{"formula": "cubic InPtNiZr", "sg": "#216", "xc": "r²SCAN", "colour CIELAB (L*)": 72, "colour CIELAB (a*)": -2, "colour CIELAB (b*)": 4, "colour CIELAB (C*)": 4}